* intermetallic NbRu5CoAl5 (I-4m2, No. 119): SevenNet-l3i5 (machine-learned potential) bulk modulus 212 GPa
* Mn2Co4AlSn (R-3m): r2SCAN bulk modulus 178 GPa
* ordered Cd0.8Zn0.2Se0.2Te0.8 (Cm, No. 8): Stillinger-Weber (force field) bulk modulus 47 GPa
* intermetallic AgCu2Sn4 (R-3m, No. 166): PBEsol bulk modulus 79 GPa
* COSe (R3m, No. 160): HSE06+D3 bulk modulus 4 GPa
* intermetallic YRuPt (Imma, No. 74): PET-OMat-S (machine-learned potential) bulk modulus 155 GPa
* ordered Hg0.25Zn0.75Se0.5Te0.5 (Pmm2, No. 25): PET-OMat-S+D3(BJ) (machine-learned potential) bulk modulus 52 GPa
* NbRu5Al4 (P4/mmm): PET-OMAD-S (machine-learned potential) bulk modulus 210 GPa
* ordered Mg0.25Zn0.75Se (P-4m2, No. 115), fixed CdZn3Se4 cell: PET-OMat-S (machine-learned potential) bulk modulus 47 GPa
* platinum arsenide (PtAs) (P63/mmc, No. 194): AM05 bulk modulus 162 GPa
* iridium cobalt silicide (IrCoSi) (P4/nmm, No. 129): MACE-MPA-0 (machine-learned potential) bulk modulus 236 GPa
* intermetallic V4Mo3Rh (P4/mmm, No. 123): PET-OMat-S (machine-learned potential) bulk modulus 214 GPa
* In2Al4N5P (P3m1, No. 156): MACE-MPA-0 (machine-learned potential) bulk modulus 138 GPa
* Ta2Nb3Hg (Cmmm): PBEsol bulk modulus 186 GPa
* calcium cobalt phosphide (Ca2Co3P) (R-3m, No. 166): PET-OMat-S (machine-learned potential) bulk modulus 95 GPa
* TlGaTe2 (I4/mcm): PET-MAD-S 1.6 (machine-learned potential) bulk modulus 24 GPa